First-principles data

Compound, Symmetry, System, Functional, Remark, Highest optical phonon frequency at Γ [cm-1]
Sn4PbSe5, "I4/m, No. 87", at 2 GPa, LDA, without LO-TO splitting, 140
YPd2Al3, "P6/mmm, No. 191", -, HISS, without LO-TO splitting, 446
LiTi2C, "R3m, No. 160", -, PBEsol, without LO-TO splitting, 664
LaCu4In, "F-43m, No. 216", -, WC, without LO-TO splitting, 227
CsKCdO2, "C2/m, No. 12", -, r2SCAN, without LO-TO splitting, 439
TiNbGeC, P63mc, -, PBEsol, without LO-TO splitting, 650
CoPdNi4, Cmmm, +0.75% biaxial strain in the (001) plane, r2SCAN, without LO-TO splitting, 275
TiRhAl2, "P4mm, No. 99", -, r2SCAN, without LO-TO splitting, 349